DFT results

compound & space group & system & method & remark & isotropic ⁹⁹Tc hyperfine coupling a [MHz] & axial ⁹⁹Tc hyperfine coupling b (A∥ = a + 2b) [MHz] \\
\hline
monoclinic HfO2 & P21/c & Tc on Hf's site, charge 0, spin 3/2, about C1 symmetry, nucleus: Tc with 6 O at 1.93 to 2.16 Å, part of the defect and with the most spin & DD-PBE0 on HSE06 geometries & transition-metal guests' couplings missed their lab check; the orbital term is left out, and may be large & -347 & 8.12 \\